Simulation summary

* CuBeSi<sub>3</sub> [R3m, rhombohedral]: DFT (r2SCAN) enthalpy of formation 0.06 eV per atom
* CuZn [P-6m2]: r2SCAN+rVV10 enthalpy of formation -0.08 eV per atom; vs experimental value: CuZn (β′, Pm-3m): formation enthalpy -23.45 kJ/mol (298 K)
* Na<sub>2</sub>HgCl<sub>4</sub> (disodium tetrachloromercurate) [Cmmm, orthorhombic]: r2SCAN+rVV10 enthalpy of formation -1.58 eV per atom
* Pt4TeSe3 [P3m1]: vdW-DF3-opt2 enthalpy of formation -0.25 eV per atom
* CoAsS (cobalt arsenide sulfide) [Pbca, orthorhombic]: DFT (r2SCAN) enthalpy of formation -0.48 eV per atom
* Mn<sub>5</sub>Fe<sub>4</sub>As<sub>2</sub>Se<sub>5</sub> [C2/m, monoclinic]: DFT (r2SCAN) enthalpy of formation -0.56 eV per atom
* NbSbO<sub>5</sub> [C2, monoclinic]: hybrid DFT (HSE06) enthalpy of formation -2.00 eV per atom
* ordered Na<sub>0.5</sub>Li<sub>0.5</sub>C<sub>6</sub> [Immm, orthorhombic]: DFT (r2SCAN) enthalpy of formation 0.00 eV per atom
* PdPb<sub>3</sub>Bi<sub>2</sub> [I4/mcm, tetragonal]: optB86b-vdW enthalpy of formation -0.08 eV per atom
* Pb<sub>7</sub>Mn<sub>2</sub>Si<sub>6</sub>O<sub>21</sub> [R-3, rhombohedral]: DFT (r2SCAN) enthalpy of formation -2.26 eV per atom
* TiV<sub>4</sub>C [I4/mmm, tetragonal]: DFT (r2SCAN) enthalpy of formation -0.31 eV per atom
* Cu<sub>2</sub>CdTiTe<sub>4</sub> [P-42m, tetragonal]: r2SCANh enthalpy of formation -0.50 eV per atom
* kotulskite (palladium monotelluride) [P6<sub>3</sub>/mmc, hexagonal]: DFT (r2SCAN) enthalpy of formation -0.33 eV per atom; vs experimental value: formation enthalpy -9 kcal/mol (298 K)
* LiW<sub>2</sub>O<sub>4</sub>I<sub>2</sub>Br<sub>3</sub> [C2/c, monoclinic]: r2SCAN+rVV10 enthalpy of formation -1.47 eV per atom
* Cs2Tl2NiSn2Te9 [Fmmm]: r2SCAN+rVV10 enthalpy of formation -0.44 eV per atom
* CuCl<sub>2</sub> (copper dichloride) [Pnma, orthorhombic]: r2SCAN+rVV10 enthalpy of formation -0.80 eV per atom; vs experimental value: CuCl2 (α): formation enthalpy -0.75309 eV/atom (298.15 K)